DFT results

ordered MgZr0.5Ti0.5, (110)-oriented film, t ≈ 8 Å, outermost Mg atoms replaced with Zn by DFT-HSE06 → work function φ 3.53 eV
intermetallic PdIn2 (space group I4/mcm) by MACE-MPA-0 (machine-learned potential) → GH 25.15 GPa, VRH-averaged elastic modulus E 67.12 GPa, elastic tensor component C11 104.5 GPa, elastic tensor component C12 62.39 GPa, elastic tensor component C13 44.84 GPa, elastic tensor component C33 97.26 GPa
(111)-oriented L12 TaRh3 surface, 13.3 Å thick by r2SCAN+D3(BJ) → γ_surf 3.16 J m-2
Ta3B2 (tantalum boride) (space group P4/mbm), Ga dopant on a B site (GaB), dopant: Ga, 12.5% by DFT-HSE06 (remark: doubtful: the average over energy may be far from the value at the Fermi level itself, and can even change the other way) → near-Fermi-level density of states (DOS, window half-width ≈ 0.4 eV) 0.231 states/eV per atom